SnGe9 (space group Imm2), (100) in-plane biaxial strain of -2% | r2SCAN | distance from tin to the furthest atom in its first coordination sphere: 2.596 Å | strain perpendicular to the (100) plane: 0.945 %
β-tin monoselenide (space group Cmcm), (010) in-plane biaxial strain of -0.75% | rev-vdW-DF2 | distance from tin to the furthest atom in its first coordination sphere: 3.004 Å | strain perpendicular to the (010) plane: 0.231 %
Ag5CuSn2 (space group Immm), (010) in-plane biaxial strain of +1.6% | PBE | distance from tin to the furthest atom in its first coordination sphere: 3.671 Å | strain perpendicular to the (010) plane: -1.694 %
SnGe2Si3N8 (space group Pm), uniaxially strained by -1% along [100] | PBEsol | distance from tin to the furthest atom in its first coordination sphere: 2.034 Å | average strain perpendicular to the loading direction: 0.276 %
SnGeSeTe (space group Pmn21) | rev-vdW-DF2 | distance from tin to the furthest atom in its first coordination sphere: 2.856 Å
AgCu3Ni2Sn2 (space group Amm2), (010) in-plane biaxial strain of -3% | PBE | distance from tin to the furthest atom in its first coordination sphere: 3.040 Å | strain perpendicular to the (010) plane: 5.936 %
Cu2SnS3 (space group Cc), +1.6% biaxial strain in the (100) plane | PBEsol | distance from tin to the furthest atom in its first coordination sphere: 2.536 Å | strain perpendicular to the (100) plane: -1.179 %
HfZr2SnO8 (space group Amm2), -0.5% biaxial strain in the (010) plane | PBE | distance from tin to the furthest atom in its first coordination sphere: 2.086 Å | strain perpendicular to the (010) plane: 0.459 %